* V_O + 2 H near the a-SiO2/a-InGaZnO4 interface, 0.8 Å into the a-InGaZnO4 from interface 1: hybrid DFT (HSE06) (remark: one site in one model; the passivant doesn't stay bonded at the defect) net spin magnetic moment in charge state +3 1 Bohr magnetons, max. Hirshfeld spin per atom (In, q = +3) 0.51 Bohr magnetons
* V_Si near SiO2/4H-SiC on the polar (0001) and (000-1) faces, z = 3.2 Å on the 4H-SiC side of interface 1 (Si-face (0001) 4H-SiC against SiO2), bonded to 4 C atoms: hybrid DFT (HSE06) (remark: one site in one model) net spin magnetic moment in charge state -1 3 Bohr magnetons, shortest distance between C atoms on opposite sides of the vacancy, charge state -1 3.34 angstrom, max. Hirshfeld spin per atom (C, q = -1) 0.50 Bohr magnetons